{"compound": "reaction Al(hfac)(CH3)2* → Al(hfac)(CH3)* + CH3* on Ru(0001)", "system": "hfac: hexafluoroacetylacetonate", "method": "optB88-vdW//rev-vdW-DF2", "remark": "this method puts whole depositions too far uphill", "reaction energy for separately adsorbed reactants and products [eV]": -0.72}
{"compound": "scission of surface-bound Mo(PF3)3 into surface-bound Mo(PF3)2 and PF3 on Mo(110)", "method": "RPBE//rev-vdW-DF2", "remark": "this method puts whole depositions too far uphill", "reaction energy for separately adsorbed reactants and products [eV]": -1.03}